Calculated properties

r²SCAN predicts that a Zn vacancy with added H near the interface of amorphous Al2O3 on ZnO(11-20) (z = 2.3 Å into ZnO, with z = 0 at interface 1) (remark: one site in one model; shallow levels aren't counted) has a thermodynamically stable charge state for E_F at the ZnO valence band maximum of 0.00 e and a stable defect charge state at E_F = E_C of ZnO of -1 e.